crystal  symmetry  method  remark  mixing energy relative to PtCd₂ and PtGa₂ in the Fm3̄m structure [meV atom⁻¹]
Pt₂Cd₃Ga  Pn3̄m, #224  DFT-PBEsol  doubtful: the cell and its end members may not have kept one structure  40.35
PtCdGa  F-43m  DFT-r2SCAN  doubtful: it includes the strain energy of another functional's geometry  73.22